{"compound": "zircon-type HfSiO₄", "system": "V_{Hf}-P_{Si} associate, charge -1, atom: O with 1 O at 1.49 Å and 1 Si at 1.70 Å, 1.9 Å from the defect", "method": "PBEsol ΔSCF on r2SCAN geometries", "remark": "such values missed their lab check; less sure, as charge may have moved towards the hole", "O 1s core-level shift relative to the perfect crystal [eV]": 1.36}